DFT results

With r2SCAN+U, we obtain for Al3VO6 [P2/c] a density ρ of 4.24 g cm⁻³ and an energy relative to competing phases of 24 meV atom⁻¹.

With r²SCAN, we obtain for Gd2BeSiO6 [R-3] a density ρ of 7.84 g cm⁻³ and a cohesive energy of 6.61 eV per atom.

Calculations on In5Zr5Nb4N6 [P3m1] with r²SCAN yield a density ρ of 7.79 g cm⁻³, an energy relative to competing phases of 199 meV atom⁻¹, a cohesive energy of 5.73 eV per atom and a density of states at the Fermi level of 0.26 per eV per atom.

With r2SCAN+rVV10, we obtain for KThIr3Ge3 [P4/nmm] a density ρ of 10.93 g cm⁻³, an energy relative to competing phases of 78 meV atom⁻¹, a cohesive energy of 5.89 eV per atom and a density of states at the Fermi level of 0.39 per eV per atom.

Calculations on Ta3C2 [R3m] with r²SCAN yield a density ρ of 14.73 g cm⁻³, an energy relative to competing phases of 112 meV atom⁻¹, a cohesive energy of 8.42 eV per atom and a density of states at the Fermi level of 0.40 per eV per atom.

With r²SCAN, we obtain for Hf5Ta2N10 [C2/m] a density ρ of 9.35 g cm⁻³, an energy relative to competing phases of 149 meV atom⁻¹ and a cohesive energy of 7.16 eV per atom.

Calculations on GaGe2As [Pmn21] with r²SCAN yield a density ρ of 5.26 g cm⁻³, an energy relative to competing phases of 37 meV atom⁻¹ and a cohesive energy of 3.56 eV per atom.

With r2SCAN+rVV10, we obtain for AgHgCdTe3 [P-1] a density ρ of 7.41 g cm⁻³ and a cohesive energy of 2.33 eV per atom.

Calculations on NiAs-type IrSn [P63/mmc] with r²SCAN yield a density ρ of 13.30 g cm⁻³, an energy relative to competing phases of -20 meV atom⁻¹, a cohesive energy of 5.45 eV per atom and a density of states at the Fermi level of 0.37 per eV per atom.

With r²SCAN, we obtain for CaY4N4 [P21/m] a density ρ of 4.96 g cm⁻³, an energy relative to competing phases of 82 meV atom⁻¹ and a cohesive energy of 5.85 eV per atom.

Calculations on Sr2PaN3 [C2/m] with r²SCAN yield a density ρ of 7.15 g cm⁻³, an energy relative to competing phases of -110 meV atom⁻¹ and a cohesive energy of 5.53 eV per atom.

Calculations on Ni5Pt3O12 [R3c] with r²SCAN yield a density ρ of 8.86 g cm⁻³, an energy relative to competing phases of 34 meV atom⁻¹, a cohesive energy of 4.60 eV per atom and a density of states at the Fermi level of 0.25 per eV per atom.

Calculations on Ga7SiCN7 [R3m] with r²SCAN yield a density ρ of 5.77 g cm⁻³, an energy relative to competing phases of 97 meV atom⁻¹ and a cohesive energy of 4.66 eV per atom.

With r2SCAN+rVV10, we obtain for CuCoTe2 [P3m1] a density ρ of 7.44 g cm⁻³, a cohesive energy of 3.48 eV per atom and a density of states at the Fermi level of 0.488 per eV per atom.

Calculations on LaPtIn2 [Cmcm] with r²SCAN yield a density ρ of 9.84 g cm⁻³, an energy relative to competing phases of 4 meV atom⁻¹, a cohesive energy of 4.50 eV per atom and a density of states at the Fermi level of 0.67 per eV per atom.

Calculations on Hf2Ru5Ga2 [P3m1] with r²SCAN yield a density ρ of 12.31 g cm⁻³, an energy relative to competing phases of 99 meV atom⁻¹, a cohesive energy of 6.03 eV per atom and a density of states at the Fermi level of 0.42 per eV per atom.